At the a mean-field microkinetic model on optB88-vdW//rev-vdW-DF2 (worse than guessing on published processes) level, thermal atomic layer deposition of TiAl on the Al-terminated (110) surface of γ-TiAl with a Ti(CH3)Cl3/AlCl3/H2 pulse sequence (doses: 10 Pa for 2 s then 100 Pa for 10 s then 100 Pa for 10 s, with 5 s purges) (remark: this model missed its lab check; growth from the precursor alone may be false; the model has no sink for the precursor's carbon, so any that stays limits growth; saturation is unsure, as dense layers rebuild the surface; no growth of TiAl, with solid TiC favoured; that may be false, as this functional puts deposition too far uphill; the precursor alone deposits more if its residues can form a compound) shows a net growth per cycle (GPC) of Al at 200 °C of 0.00 atoms/nm² and a net growth per cycle (GPC) of Ti at 200 °C of 0.00 atoms/nm².
At the a mean-field microkinetic model on optB88-vdW//rev-vdW-DF2 (worse than guessing on published processes) level, thermal ALD of CoAl on Al/Co-terminated CoAl(110) from Co(CO)3(NO), then AlCl3, then H2 (doses: 10 Pa for 2 s then 100 Pa for 10 s then 100 Pa for 10 s, with 5 s purges) (remark: this model missed its lab check; growth from the precursor alone may be false; the model has no sink for the precursor's carbon, so any that stays limits growth; saturation is unsure, as dense layers rebuild the surface; self-limited growth, off the film's composition, with solid AlN favoured; not yet steady) shows a net growth per cycle (GPC) of Al at 300 °C of 0.00 atoms/nm² and a net growth per cycle (GPC) of Co at 300 °C of 0.19 atoms/nm².
At the a mean-field microkinetic model on optB88-vdW//rev-vdW-DF2 (worse than guessing on published processes) level, three-step thermal ALD of Al3Ti with TiI4, AlI3 and H2 pulses, in that order, on Al-terminated Al3Ti(110) (doses: 10 Pa for 2 s then 100 Pa for 10 s then 100 Pa for 10 s, with 5 s purges) (remark: this model missed its lab check; no growth of Al3Ti; that may be false, as this functional puts deposition too far uphill) shows a net growth per cycle (GPC) of Al at 100 °C of 0.00 atoms/nm² and a net growth per cycle (GPC) of Ti at 100 °C of 0.00 atoms/nm².
According to a mean-field microkinetic model on r2SCAN+rVV10//rev-vdW-DF2 (worse than guessing on published processes), thermal ALD of NiAl on Al/Ni-terminated NiAl(110) from NiCp(NO), then Al(CH3)3, then H2 (doses: 10 Pa for 2 s then 100 Pa for 10 s then 100 Pa for 10 s, with 5 s purges) (remark: this model missed its lab check; the model has no sink for the precursor's carbon, so any that stays limits growth; saturation is unsure, as dense layers rebuild the surface; no growth of NiAl, with solid AlN favoured; that may be false, as this functional puts deposition too far uphill) has a net growth per cycle (GPC) of Al at 100 °C of 0.00 atoms/nm², a net growth per cycle (GPC) of Ni at 100 °C of 0.00 atoms/nm², a net growth per cycle (GPC) of Al at 200 °C of 0.00 atoms/nm² and a net growth per cycle (GPC) of Ni at 200 °C of 0.00 atoms/nm².
According to a mean-field microkinetic model on r2SCAN+rVV10//rev-vdW-DF2 (worse than guessing on published processes), thermal ALD of CuAl2 on Al-terminated θ-CuAl2(001) from Cu(acac)2, then AlI3, then H2 (doses: 10 Pa for 2 s then 100 Pa for 10 s then 100 Pa for 10 s, with 5 s purges, acac: acetylacetonate) (remark: this model missed its lab check; the precursor already loosens a ligand as it lands; the model has no sink for the precursor's carbon, so any that stays limits growth; saturation is unsure, as dense layers rebuild the surface; no growth of CuAl2, with solid Al2O3 favoured; that may be false, as this functional puts deposition too far uphill) has a net growth per cycle (GPC) of Al at 200 °C of 0.00 atoms/nm², a net growth per cycle (GPC) of Cu at 200 °C of 0.00 atoms/nm², a net growth per cycle (GPC) of Al at 300 °C of 0.00 atoms/nm² and a net growth per cycle (GPC) of Cu at 300 °C of 0.00 atoms/nm².
At the a mean-field microkinetic model on optB88-vdW//rev-vdW-DF2 (worse than guessing on published processes) level, three-step thermal ALD of Al3Sc with ScBr3, AlCl3 and H2 pulses, in that order, on Al3Sc(111) with mixed Al–Sc termination (doses: 10 Pa for 2 s then 100 Pa for 10 s then 100 Pa for 10 s, with 5 s purges) (remark: this model missed its lab check; saturation is unsure, as dense layers rebuild the surface; no growth of Al3Sc, with solid ScCl3 favoured; that may be false, as this functional puts deposition too far uphill; not yet steady) shows a net growth per cycle (GPC) of Al at 200 °C of -0.057 atoms/nm² and a net growth per cycle (GPC) of Sc at 200 °C of -0.019 atoms/nm².
According to a mean-field microkinetic model on optB88-vdW//rev-vdW-DF2 (worse than guessing on published processes), thermal ALD of Al3Ta on Al-terminated Al3Ta(110) from Ta(CH3)3Cl2, then Al(CH3)3, then H2 (doses: 10 Pa for 2 s then 100 Pa for 10 s then 100 Pa for 10 s, with 5 s purges) (remark: this model missed its lab check; growth from the precursor alone may be false; the model has no sink for the precursor's carbon, so any that stays limits growth; saturation is unsure, as dense layers rebuild the surface; growth, with solid C favoured; the co-reactant alone keeps depositing its own metal; the precursor alone deposits more if its residues can form a compound) has a net growth per cycle (GPC) of Al at 400 °C of 1.8 atoms/nm² and a net growth per cycle (GPC) of Ta at 400 °C of 0.36 atoms/nm².
According to a mean-field microkinetic model on rev-vdW-DF2 (worse than guessing on published processes), thermal atomic layer deposition of RhAl from sequential pulses of Rh(acac)3 and AlH(CH3)2 on the Al/Rh-terminated RhAl(110) surface (doses: 10 Pa for 2 s then 100 Pa for 10 s, with 5 s purges, acac: acetylacetonate) (remark: this model missed its lab check; the model has no sink for the precursor's carbon, so any that stays limits growth; no growth of RhAl, with solid C favoured; that may be false, as this functional puts deposition too far uphill) has a net growth per cycle (GPC) of Al at 100 °C of 0.00 atoms/nm² and a net growth per cycle (GPC) of Rh at 100 °C of 0.00 atoms/nm².